First-principles data

r2SCAN+rVV10 with HSE06 band edges predicts that InTaO₄(010) (P2/c) with an Al(110) (Fm3̄m) overlayer, fit 2 (remark: this method failed a lab check: a barrier's change between two metals on one substrate) has a Φ_Bn of 0.742 eV and a Φ_Bp of 4.62 eV.
r2SCAN+rVV10 gives a Zr₃Al₃C₅(0001) (P6₃/mmc)/BP(111)B (F4̄3m) junction (remark: this method failed a lab check: work of separation) a work of interfacial separation of 3.19 J/m^2.
r2SCAN+rVV10 predicts that a BeTe(110) (F4̄3m)/RuAs₂(001) (Pnnm) junction, fit 2 has a work of interfacial separation of 1.03 J/m^2, a minimum interfacial distance of 2.24 Å and a dipole-induced potential shift at the interface of 0.0549 eV.
r2SCAN+rVV10 predicts that a Tm₂O₃(110) (Ia3̄)/CaF₂(110) (Fm3̄m) junction has a work of interfacial separation of 2.07 J/m^2, a minimum interfacial distance of 2.22 Å and a dipole-induced potential shift at the interface of 0.654 eV.
r2SCAN+rVV10 predicts that a K₃OI(100) (Pm3̄m)/Cu₂ZnSnS₄(100) (I4̄) junction has a work of interfacial separation of 1.27 J/m^2, a minimum interfacial distance of 1.69 Å and a dipole-induced potential shift at the interface of -3.29 eV.
DFT-r2SCAN predicts that a Hf₃Pb/amorphous ZrO₂ gate stack (remark: a learned potential made the glass; this method failed a lab check: effective work function on HfO₂) has an effective metal work function of 3.73 eV.
r2SCAN+rVV10 gives a NaBr(100) (Fm3̄m)/BaF₂(110) (Fm3̄m) junction a work of interfacial separation of 0.473 J/m^2, a minimum interfacial distance of 2.36 Å and a dipole-induced potential shift at the interface of 2.03 eV.
r2SCAN+rVV10 predicts that a ZrSi(111) (Cmcm)/ZrO₂(111) (Fm3̄m) junction (remark: this method failed a lab check: work of separation) has a work of interfacial separation of 1.18 J/m^2.
r2SCAN+rVV10 with HSE06 band edges predicts that I-42d AgGaTe2(101) on I41/a ZrGeO4(112) has a valence-band offset (AgGaTe₂ minus ZrGeO₄) of 3.23 eV and a conduction-band offset (AgGaTe₂ minus ZrGeO₄) of -1.54 eV.
r2SCAN+rVV10 gives a (101̄2)-oriented Ge₃Hf₃Ta₂ surface [P6₃/mcm] a workfunction of 4.22 eV.
r2SCAN with HSE06 band edges predicts that Gd3Si5 on GaSb(001) (remark: this method failed a lab check: a barrier's change between two contacts on one III–V crystal; this method failed a lab check: a barrier's change between two nitrides or other such compounds on Si or Ge; 4f levels left out) has a Φ_Bn of 0.253 eV and a Φ_Bp of 0.284 eV.
r2SCAN+rVV10 with HSE06 band edges predicts that the Bi₂O₂S(110) (Pnnm)/Ge(100) (Fd3̄m) interface, fit 3 has a valence-band offset (Bi₂O₂S minus Ge) of -1.84 eV and a conduction-band offset (Bi₂O₂S minus Ge) of -1.18 eV.